DFT results

HSE06@PBE run on Ca₂NI (space group No. 166), (11-20) surface, 5.6 Å thick layer finished: ionization potential = 3.80 eV
DFT (PBE) run on Fe₅Rh₄Co (space group No. 83), platinum-on-iron substitution (Pt(Fe)) (8-fold site), 20% Pt-doped (remark: doubtful: the average over energy may be far from the value at the Fermi level itself, and can even change the other way) finished: DOS within ~0.4 eV of EF = 1.008 states/eV per atom, spin polarization near EF = -23.32 %
DFT (PBE) run on PtNiGeSi (space group Pmc21), (010) surface, 6.0 Å film finished: surface energy σ = 1.66 J m⁻²
DFT (PBEsol) run on K2PtCl6-type Rb₂TiCl₆ finished: theoretical electronic band gap = 2.14 eV
HSE06+D3(BJ) run on SiC (space group No. 119), neutral silicon vacancy defect (Vac(Si)), 32-atom supercell at +1% (001) epitaxial strain (remark: doubtful) finished: theoretical largest energy gap near the Fermi level = 0.918 eV; vs experimental value: undoped SiC (hexagonal, P63mc): band gap 3.26 eV
r²SCAN+SOC run on TaW2N3 (space group P-6m2), (11-20) surface, 7.3 Å film (remark: doubtful: it includes the strain energy of another functional's geometry) finished: surface energy σ = 2.15 J m⁻²
HSE06 hybrid DFT run on antifluorite Li₂S, chlorine-on-sulfur substitution (Cl(S)), 12.5% Cl-doped (remark: doubtful) finished: net magnetic moment of the simulation cell (spin only) = 0.000 Bohr magnetons, largest on-site spin moment = 0.000 Bohr magnetons
PW91 run on In₂AlAs₂Sb (space group No. 44), (100) surface, 6.4 Å thick layer (remark: doubtful: it includes the strain energy of another functional's geometry) finished: surface energy σ = 0.49 J m⁻²
DFT (PBE) run on Li₂ScBiS₄ (space group No. 12), (010) surface, 5.7 Å thick layer finished: ionization potential = 5.03 eV
SCAN run on InGa₂AlO₆ (space group No. 8), neutral oxygen vacancy defect (Vac(O)) (next to 1 Al and 2 Ga), 30-atom cell, μi = μi(pure element) (remark: doubtful: it includes the strain energy of another functional's geometry) finished: energy of formation = 5.67 eV
AM05 run on rock-salt ZrN, (110) surface, 6.4 Å thick layer finished: E_vac − EF = 2.31 eV; vs experimental value: ZrN (Fm-3m): work function 3.9 eV
DFT (PBEsol) run on Ga₂YInAl₂N₆ (space group No. 8) finished: mean atomic volume = 10.4 Å³/atom
HSE06@PBE run on Zn₃SeTe₂ (space group No. 44), (100) surface, 6.3 Å thick layer finished: theoretical lowest direct bandgap = 2.758 eV
MACE-MPA-0 (machine-learned potential) run on Ru₂Ni (space group No. 164), (11-20) surface, 6.6 Å thick layer finished: surface energy σ = 2.54 J m⁻²
r²SCAN+rVV10 run on CSi₄ (space group No. 12), neutral silicon vacancy defect (Vac(Si)) (site 2 of 4), Si-rich environment, 30 atoms per supercell finished: energy of formation = 1.18 eV
DFT (PBE) run on NbVN2 (space group Pmm2), Ni substituting for V, 1 in 8 finished: energy of substitution = 3.61 eV
r2SCAN meta-GGA run on LiMnAs (space group No. 129), neutral lithium vacancy defect (Vac(Li)), simulation box of 24 atoms finished: DOS within ~0.4 eV of EF = 0.174 states/eV per atom, net magnetic moment of the simulation cell (spin only) = 0.000 Bohr magnetons, largest on-site spin moment = 3.755 Bohr magnetons
DFT (PBEsol) run on Ni₂Ga₂S₄Br₃Cl, free-standing 2D crystal finished: magnetic moment = 0.01 Bohr magnetons per atom
HSE06 hybrid DFT run on GeSSe (space group No. 156), free-standing 2D crystal, 3L (remark: doubtful: the step to a band edge, which was taken from another method's bands, may not hold here) finished: theoretical electronic band gap = 0.45 eV
revPBE run on CoFe (space group No. 67), (010) surface, 8.1 Å thick layer (remark: doubtful: it includes the strain energy of another functional's geometry) finished: surface energy σ = 2.35 J m⁻²
r²SCAN+rVV10 run on CdI2-type SnSe₂ finished: theoretical largest energy gap near the Fermi level = 0.562 eV, theoretical E_gap (HOMO-LUMO) = 0.562 eV; vs experimental value: band gap 1.0 eV (n-type)
PBE+D3(BJ) run on AlBNP (space group No. 187), neutral boron vacancy defect (Vac(B)), +1.5% biaxial strain in the (0001) plane of the ordered structure, 48-atom supercell finished: mean radial shift ⟨Δr⟩ of the defect's first neighbours (negative if inward) = -0.080 angstrom, max. displacement of host atoms = 0.115 angstrom
DFT (PBEsol) run on Hf2TiCN2 (space group P-3m1), neutral N vacancy, 24-atom cell finished: mean radial shift ⟨Δr⟩ of the defect's first neighbours (negative if inward) = 0.073 angstrom, max. displacement of host atoms = 0.109 angstrom
PET-OMAD-S (machine-learned potential) run on Cd3ZnTe2Se2 (space group Cmm2) finished: polycrystalline transverse sound velocity = 1.682 km/s, Debye characteristic temperature from elastic data = 182.1 K